DFT results

At the ωB97X-D3(BJ) level, the gas-phase conversion of ZrCl₃I to ZrCl₂I₂ via protonolysis by HI with release of HCl shows a new Zr–I bond length in the first product of 2.64 Å, a first-product Mayer bond order for the newly created Zr–I bond of 1.21, a net atomic charge of Zr in the first product by Hirshfeld partitioning of 0.48 e, a H–Cl internuclear separation for the new bond in the second-listed product of 1.28 Å and a BO_Mayer(H–Cl) of the new bond in product 2 of 0.99.